First-principles data

Within r2SCAN+rVV10, the etch step *OH + *OH → *O + H2O(g) (H2O forming from OH and a neighbouring OH; once the site has reacted with 2 HBr) on Al2O3(0001) (α phase, clean surface) (cell area 1.37 nm²) (remark: charges from the smooth valence density) is found to have a Bader charge of the reacting H atom at the transition state of 0.71 e.